First-principles data

compound & space group & functional & remark & result \\
\hline
Ni$_2$AlSi$_3$ & P$\bar{4}$m2, No. 115 & r²SCAN & - & formation enthalpy -0.5 eV atom⁻¹ \\
SrY$_3$Te$_4$ & P6$_3$mc, No. 186 & r²SCAN+rVV10 & - & total magnetic moment per atom 0.0 μ_B/atom \\
Gd$_2$Hf$_2$O$_7$ (gadolinium hafnate) & Fd$\bar{3}$m, No. 227 & HSE & - & theoretical lowest direct bandgap 5.04 eV; theoretical E$_g$^SOC 4.97 eV \\
MgSi$_{10}$C$_{10}$(01$\bar{1}$2) surface & R3m, No. 160 & r²SCAN & may be polar & γ$_{surf}$ 3.3 J m-2 \\